Calculated properties

TiGa$_{2}$F$_{8}$ in No. 12; PBEsol; formation energy per atom: -2.80 eV/atom
GaAlBAs$_{2}$P in No. 1, P1 ordering, 50% unlike pairs; r2SCAN; formation energy per atom: -0.26 eV/atom
Fe$_{5}$Pt$_{6}$Co in No. 65; r2SCAN; formation energy per atom: -0.33 eV/atom
ScAgSe2 in P212121; SevenNet-l3i5+D3(BJ) (machine-learned potential); formation energy per atom: -1.09 eV/atom
TlNa2AgO2 in I4/mmm; r2SCAN; formation energy per atom: -0.93 eV/atom
ScAl$_{3}$P$_{4}$S$_{12}$Se$_{4}$ in No. 1; r2SCAN; formation energy per atom: -0.71 eV/atom
RaP2O6 in P-31m; HSE06; formation energy per atom: -2.40 eV/atom
Mn$_{4}$FeAl$_{5}$ in No. 123; PET-OMat-S (machine-learned potential) (remark: doubtful: it relaxed to a cell whose proportions differ from the given one's by over 8%); formation energy per atom: -0.30 eV/atom
NbW4Mo5 in P4/mmm; HSE06 (remark: doubtful: it includes the strain energy of another functional's geometry); formation energy per atom: -0.06 eV/atom
Tl$_{3}$NbO$_{4}$ in No. 121; HSE06; formation energy per atom: -1.56 eV/atom
Ca$_{2}$SiTe$_{4}$ in No. 74, Imma ordering, 62% unlike pairs; LDA (remark: doubtful: it includes the strain energy of another functional's geometry); formation energy per atom: -0.66 eV/atom
Mo7Co6 in R-3m; HSE06; formation energy per atom: 0.41 eV/atom